First-principles data

With DD-RSH-CAM, we obtain for Mg_In in InGaN2 (I-42d) a (0/-1) level relative to the valence band maximum of 0.04 eV and a (0/-1) level's depth below the conduction band minimum of 1.56 eV. Calculations on the (111) surface of Ru2FeAl (Fm-3m) (ending in half a plane of Al over Ru) with r2SCAN yield a mean of the two principal surface stresses (tension positive) of 2.7 N/m. With HSE06, we obtain for the (100) surface of K2NaMoF6 (Fm-3m) (ending in half a plane of K2F2 over NaMoF4, from the bulk band edges) an E_vac − E_VBM of 4.05 eV. Calculations on WMoS4 (P-6m2) with r2SCAN+rVV10 yield an energy above the ground-state hull of 0.0 meV atom⁻¹, an E_coh per atom of 5.40 eV/atom, a ρ_calc of 6.24 g/cm3 and a formation energy with SOC of -0.941 eV/atom.